## Cu<sub>2</sub>AgRu, (11-20)-oriented slab, approximately 8 Å thick, with Mg on the outermost Ag sites
HISS results
DOS near E<sub>F</sub> (about ±0.2 eV): 0.323 states/eV per atom
spin polarization near the Fermi level: -17.44 %
largest local spin magnetic moment μ<sub>spin</sub>: 1.566 μ_B

## Ga<sub>3</sub>AlAg<sub>4</sub>Te<sub>8</sub> [Cm]
PET-OMat-S (machine-learned potential) results
bulk modulus B: 37 GPa

## WNb<sub>2</sub>TiC<sub>2</sub> [Pm], V<sub>C</sub><sup>0</sup> center (next to 2 Nb, 1 Ti and 3 W), supercell size: 24 atoms
BEEF-vdW results
DOS near E<sub>F</sub> (about ±0.4 eV): 0.670 states/eV per atom

## ZrS2, V substituting for Zr in a sheet, 25% V
LDA+U results
E<sub>vac</sub> − E<sub>F</sub>: 6.28 eV

## CuAu<sub>3</sub>Pd<sub>2</sub> [C2/m], Co<sub>Pd</sub> center (site 1 of 3), 1-in-12 replacement
vdW-DF-cx results
remark: doubtful: it includes the strain energy of another functional's geometry
ΔE<sub>sub</sub>: 1.12 eV

## hexagonal iron germanide, Al<sub>Fe</sub> center, 1-in-18 replacement
PBEsol+DMFT results
long-time d-shell moment in the paramagnet (maximum over sites): 1.287 μ_B
maximum instantaneous local moment of a d shell: 2.026 μ_B

## MnRb<sub>3</sub>H<sub>5</sub> [I4/mcm], V<sub>H</sub><sup>0</sup> center (1-fold site), 36-atom host supercell, chemical potentials taken from the elemental phases
MACE-MPA-0+D3(BJ) (machine-learned potential) results
remark: not the ground state
E<sub>form</sub>: 0.94 eV

## TaBa<sub>2</sub>RbO<sub>5</sub> [Immm]
HSE06 results
formation energy per atom: -2.77 eV/atom

## YB [R-3m], Ga<sub>B</sub> center, 1-in-14 replacement
vdW-DF2 results
DOS near E<sub>F</sub> (about ±0.4 eV): 0.765 states/eV per atom

## PtIr<sub>5</sub> [P4/mmm]
PBEsol results
DOS near E<sub>F</sub> (about ±0.2 eV): 1.002 states/eV per atom
G<sub>VRH</sub>: 199.9 GPa
VRH-averaged elastic modulus E: 507.5 GPa
second-order elastic constant C<sub>11</sub>: 666.4 GPa
second-order elastic constant C<sub>12</sub>: 185.7 GPa
second-order elastic constant C<sub>13</sub>: 256.3 GPa

## AlInCdSe<sub>4</sub> [I-4], S<sub>Se</sub> center, 1-in-20 replacement
HSE06 results
remark: doubtful: it includes the strain energy of another functional's geometry
ΔE<sub>sub</sub>: -0.09 eV

## Fe4RhNi3 [Pmma], Pd substituting for Rh, 1 in 4
r²SCAN results
ΔE<sub>sub</sub>: 0.05 eV

## ordered BaS<sub>0.2</sub>Se<sub>0.8</sub> (100) [Immm], 6.9 Å slab
GAM results
valence band maximum below the vacuum level: 3.47 eV

## Ga<sub>4</sub>Te<sub>2</sub>SeS, V<sub>Ga</sub><sup>0</sup> center (site 5 of 8) in a sheet, supercell size: 32 atoms
r2SCAN+D3(BJ) results
remark: doubtful
valence band maximum below the vacuum level: 5.48 eV

## Ga2SeS [R-3m]
r2SCAN+D3(BJ) results
lattice constant a: 3.679 Å
c: 47.27 Å

## B<sub>3</sub>N<sub>2</sub>As (100) [I-4m2], 4.2 Å slab
LAK results
E<sub>vac</sub> − E<sub>F</sub>: 4.73 eV

## Ga<sub>2</sub>Cu<sub>2</sub>Te<sub>3</sub>S [C2]
r²SCAN results
volume: 24.9 Å3/atom

## Co [P6/mmm]
optPBE-vdW results
DOS near E<sub>F</sub> (about ±0.2 eV): 0.754 states/eV per atom
Fermi-surface average of v<sub>F</sub>: 3.419 10⁵ m/s
spin polarization near the Fermi level: -59.51 %
largest local spin magnetic moment μ<sub>spin</sub>: 1.663 μ_B
expt.: Co (P63/mmc): ordered moment = 1.72 μB (for Co, 0 K, neutron diffraction)

## Hg<sub>5</sub>CdS<sub>2</sub>Se<sub>4</sub> [P1]
r²SCAN results
E<sub>mix</sub> (ref. Cd<sub>3</sub>SSe<sub>2</sub> and Hg<sub>3</sub>SSe<sub>2</sub>, both Cc): 0.255 meV per atom

## Zn<sub>3</sub>Zr<sub>2</sub>Hf [P4/mmm]
LDA results
DOS near E<sub>F</sub> (about ±0.4 eV): 0.512 states/eV per atom

## V<sub>9</sub>S<sub>8</sub> [P1], v<sub>V</sub><sup>0</sup> center (site 5 of 9), 34-atom supercell, V-rich conditions
LDA results
remark: doubtful: it includes the strain energy of another functional's geometry
E<sub>form</sub>: 2.15 eV

## barium orthogermanate (001) [I4/mmm], 12.9 Å slab
HSE06 results
valence band maximum below the vacuum level: 3.83 eV

## Zr6NbC7 [R-3m]
HSE12 results
DOS near E<sub>F</sub> (about ±0.4 eV): 0.142 states/eV per atom

## Al<sub>6</sub>Mn [Cmcm], Pt<sub>Mn</sub> center, 1-in-6 replacement
HSE06 results
ΔE<sub>sub</sub>: -3.22 eV

## CdRb<sub>4</sub>Cl<sub>6</sub> [R-3c], Cs<sub>Rb</sub> center (8-fold site), 1-in-16 replacement
HSE06 results
ΔE<sub>sub</sub>: -0.06 eV

## Ti<sub>5</sub>C<sub>3</sub>P<sub>2</sub> [R-3m], V<sub>Ti</sub><sup>0</sup> center (site 1 of 3), supercell size: 40 atoms
TASK results
DOS near E<sub>F</sub> (about ±0.4 eV): 0.352 states/eV per atom

## Co2Hf3Si4 [C2/m], (110) surface, 10.7 Å film
HSE06 results
remark: doubtful: it includes the strain energy of another functional's geometry
surface energy: 2.11 J/m²

## MoPt4 [C2/m], Zn substituting for Pt, 1 in 24
r²SCAN results
DOS near E<sub>F</sub> (about ±0.4 eV): 0.743 states/eV per atom

## GaAgSc<sub>2</sub> [P4/mmm]
PBEsol results
DOS near E<sub>F</sub> (about ±0.2 eV): 0.712 states/eV per atom
Fermi-surface average of v<sub>F</sub>: 3.277 10⁵ m/s
G<sub>VRH</sub>: 39.10 GPa
VRH-averaged elastic modulus E: 102.3 GPa
second-order elastic constant C<sub>11</sub>: 118.3 GPa
second-order elastic constant C<sub>12</sub>: 64.99 GPa

## CuScO<sub>2</sub>, (11-20)-oriented slab, thickness: approx. 10 Å
HSEsol results
electron affinity χ: 1.42 eV

## Al3NP2 [Imm2], C substituting for N, 1 in 9
r²SCAN results
lattice constant a: 3.553 Å
unit-cell edge length b: 10.93 Å
c: 5.117 Å
average nearest-neighbor distance at the 4-coordinate dopant site: 1.958 Å
per-atom volume change ΔV/V<sub>0</sub>: 0.279 %

## Ga3AlN2As2 [Cm], (010) surface, 8.9 Å film
LDA results
electron affinity χ: 4.49 eV